Computed values

Calculations on a Zn atom (bonded to 4 O; 2.44 Å from the defect) at interstitial H (charge +1; as a hydroxyl; nearest metals Zn at 2.4 Å, In at 2.7 Å, Zn at 2.9 Å, Ga at 3.0 Å and Zn at 3.0 Å) in amorphous InGaZnO4 (cooled at 3 K/ps) with r2SCAN meta-GGA (remark: not checked against measurements; a learned potential made the glass; includes a lasting rearrangement of the glass; without the cell's charged background, about 0.2 eV higher per unit of positive charge; with the core hole its sign may differ) yield an initial-state contribution to the Zn 1s binding energy shift from the average over Zn atoms in the defect-free film of 0.09 eV and a change in the atom's initial-state Zn 1s binding energy on introducing the defect of 0.04 eV.